First-principles data

| crystal | symmetry | method | remark | hole effective mass (harmonic mean over directions) [m_e] |
|---|---|---|---|---|
| ordered In0.75Ga0.25Se0.75S0.25 | Cm | LDA | - | 0.175 |
| ordered Hf0.5Ti0.5Cl4 | P2 | optB88-vdW | doubtful | 1.787 |